[r²SCAN+rVV10] orthorhombic Pd2NiTe2 (Ibam, #72), (010)-oriented surface, 16.9 Å thick layer: surface energy γ = 0.43 J m-2